Simulation summary

crystal; space group; system; functional; remark; result
Si(100)-2×1 surface saturated with H–Si–Si–OH dimers, all oriented the same way within a row; -; "Hf atom (in C12H33HfN4; bonded to 4 N, and to O of the surface) of reacted Hf(NEtMe)4 (turned into C12H33HfN4 (with H from the slab, on O)), at a coverage of 0.42/nm²"; HSE06 ΔSCF on r2SCAN+rVV10 geometries; "its lab check passed, but had no case like this; its calibration, in a metal, may not carry over; other products may be lower; less sure, as electrons probably drifted into a level that the hole pulls down; less sure for a transition metal in a compound"; core-level Hf 4f7/2 binding energy (from the vacuum level of the adsorbate-free surface, calibrated to one measured line) 20.05 eV
SnCl2⁻ formation through loss of neutral H2O in DEA to gaseous SnCl2(OH2); -; -; B2GP-PLYP-D3(BJ)//ωB97X-D3(BJ); not checked against measurements; thermochemical threshold energy at 0 K -0.94 eV
amorphous InGaZnO4 (cooled at 270 K/ps); -; "In atom (bonded to 5 O; 2.19 Å from the defect) at an O vacancy (charge +2; the missing O was bonded to 1 In, 2 Ga and 1 Zn; nearest metals Ga at 2.1 Å, In at 2.2 Å, Ga at 2.3 Å, Zn at 2.4 Å and Ga at 3.6 Å)"; HSE06 on r2SCAN geometries; "such values missed their lab check, which had only other elements; a learned potential made the glass"; quadrupole coupling C_Q of ¹¹⁵In -267 MHz
Al2O3 (aluminum(III) oxide); R-3c, No. 167; corundum phase, relaxed shear deformation on the (0001) plane in the [1-100] direction; r²SCAN; -; "distance between the Al-O neighbours that the load stretches most (at 0% shear strain) 1.967 Å; distance between the Al-O neighbours that the load stretches most (at 1.4% shear strain) 1.984 Å; distance between the Al-O neighbours that the load stretches most (at 3.5% shear strain) 2.010 Å; distance between the Al-O neighbours that the load stretches most (at 7% shear strain) 2.061 Å; distance between the Al-O neighbours that the load stretches most (at 10.5% shear strain) 2.125 Å; distance between the Al-O neighbours that the load stretches most (at 14% shear strain) 2.207 Å"
polar orthorhombic (Pca21) HfO2 with Mg on 9.38% of the cation sites and compensating vacancies on 4.69% of the O sites; -; stress-free, one quasi-random Hf29Mg3O61 cell, single domain, axis 1 the long one and 3 along the polarization as counted from fluorite; r²SCAN; not checked against measurements; "piezoelectric constant e31 -0.43 C/m²; piezoelectric constant e32 -0.89 C/m²; piezoelectric constant e15 0.09 C/m²; piezoelectric constant e24 0.82 C/m²"
amorphous SiO2 with 4.1 OH per nm²; -; "reaction Mo(cht)(CO)3 → Mo(cht)(CO)2* + CO (Mo(cht)(CO)3 = tricarbonyl(cycloheptatriene)molybdenum) at a full inhibitor layer of bis(dimethylamino)dimethylsilane (bound by SiMe2(NMe2)2 + H* → SiC4H12N* + C2H7N; 2.1 per nm²), less one molecule per cell,, 1.45 nm² cell"; r2SCAN+rVV10; "an unconfirmed saddle; one patch of a glass that a learned potential made; the reference layer relaxed to a lower form; the slab has a lower form"; "reacting Mo-O distance at the transition state 2.84 Å; reacting Mo-C distance at the transition state 3.23 Å"
amorphous Al3O3N; -; reaction Al-N + H2O → Al-OH + H-N of one molecule with one Al-N bond, at one 1.89 Å bond picked as typical, with the attacked Al bonded to 2 O and 2 N, and the leaving N to 4 Al at angles of 95°, 105° and 127° to the bond; r2SCAN on r2SCAN+rVV10 geometries; "the same calculation in r2SCAN+rVV10 missed its lab check on reaction energies; a learned potential made the glass; other bonds change too; the search is unsure in glasses with a metal; the molecule falls apart with no barrier; the attacked bond doesn't fully break"; reaction energy (from the free gas and the empty glass, negative if favourable) 0.71 eV
amorphous indium gallium zinc oxide with an atomic ratio of In:Ga:Zn = 2:1:2; -; "O atom (bonded to 1 In, 1 Ga and 1 Zn; to 1 In, 1 Ga and 2 Zn without the defect; 2.84 Å from the defect) at an O vacancy (charge +2; the missing O was bonded to 1 In, 1 Ga and 1 Zn; nearest metals Zn at 2.3 Å, Ga at 2.7 Å, In at 3.0 Å, In at 3.1 Å and Ga at 3.4 Å)"; LAK on r2SCAN geometries; "such values missed their lab check; a learned potential made the glass"; quadrupole coupling C_Q of ¹⁷O -4.58 MHz
substitutional defect Sn_Se in an unsupported InSe sheet one monolayer thick; -; -; rev-vdW-DF2; "a lower bound, as the guest's own compounds aren't counted; not checked against measurements"; "formation energy when neutral (In-rich, with Sn from α-Sn) 1.52 eV; formation energy when neutral (Se-rich, with Sn from α-Sn) 2.41 eV"
amorphous In-Ga-Zn oxide (In:Ga:Zn = 3:1:2); -; "O atom (bonded to 1 Ga and 3 Zn; 3.78 Å from the defect) at interstitial H (charge -1; as H on metal; nearest metals Zn at 1.7 Å, Ga at 1.8 Å, In at 2.6 Å, Ga at 3.2 Å and Zn at 3.2 Å)"; HSE06 on r2SCAN geometries; "such values missed their lab check; a learned potential made the glass; usually not the lowest form at this charge"; quadrupole coupling C_Q of ¹⁷O -0.78 MHz
carbon-depositing step CNH* → NH* + C* on the (111) face of iridium; -; -; r2SCAN+rVV10//rev-vdW-DF2; not checked against measurements; reaction energy (each species adsorbed separately) -0.45 eV
gas-phase reaction P(OtBu)3 → P(OH)(OtBu)2 + Me2C=CH2; -; -; transition-state theory on r2SCAN-D4//PBE0-D3(BJ); not checked against measurements; "log10 of the high-pressure rate constant in s⁻¹ (200 °C) -6.6; log10 of the high-pressure rate constant in s⁻¹ (300 °C) -2.9; log10 of the high-pressure rate constant in s⁻¹ (400 °C) -0.4"